Simulation summary

r2SCAN+rVV10 with HSE06 band edges gives RbSmO$_{2}$(0001) deposited on zinc orthostannate (101) [spinel (111)] (remark: 4f levels left out) a VBO (RbSmO$_{2}$ − Zn$_{2}$SnO$_{4}$) of 1.30 eV and a CBO (RbSmO$_{2}$ − Zn$_{2}$SnO$_{4}$) of 3.37 eV.

r2SCAN+rVV10 gives La2H4Br [R-3m] a first-step mass gain due to Al uptake of 2.6 %.

r2SCAN+rVV10 predicts that P42/nmc HfO2(100) on P42/mnm TiO2(110) has an ideal work of separation (W$_{sep}$) of 1.47 J/m², a shortest interatomic distance across the interface of 1.73 Å and an interface dipole Δ of -1.46 eV.

r2SCAN+rVV10 predicts that R-3c InF3(0001) on C2/c ZnSiO3(100) has a shortest interatomic distance across the interface of 2.00 Å.